Computed values

VBa2O3H (Immm, No. 71), at a pressure of 3 GPa by HSE06 -> calculated band gap 2.94 eV
SnMo4V (Cmmm, No. 65), at a pressure of 3 GPa by r2SCAN -> calculated band gap 0.00 eV
Ni4Cu2InGa (I4/mmm), on the lattice of Pt4Cu2InGa by PBEsol -> calculated band gap 0.00 eV
lead metaborate (Cccm, No. 66) by DD-r2SCANH -> calculated band gap 4.53 eV
MoNb3CrN5 (Imm2) by PBEsol+DMFT -> calculated band gap 0.00 eV
Ag5Mg3 (C2/m), on the lattice of Ag5Ga3 by PBEsol -> calculated band gap 0.00 eV
InHfSc2 (P4/mmm, No. 123) by HSE12s -> calculated band gap 0.00 eV
cubic titanium disulfide, ε_[001] = -0.8%, uniaxial by ωB97X -> calculated band gap 4.23 eV; vs measured: unstrained TiS2 (1T, P-3m1): band gap 0.17 eV